First-principles data

## bare monoclinic HfO2(001), Hf atom (bonded to 4 N, and to 2 O of the surface) of intact adsorbed Hf(NMe2)4, coverage 0.95 per nm²
r2SCAN ΔSCF on r2SCAN+rVV10 geometries results
remark: its lab check passed, but had no case like this; the surface is metastable, as it has a lower form; partly dissociated, with a bond stretched by over 18%; includes a rearrangement of the slab; its calibration, in a metal, may not carry over; less sure for a transition metal in a compound
core-level Hf 4f7/2 binding energy (from the vacuum level of the adsorbate-free surface, calibrated to one measured line): 21.05 eV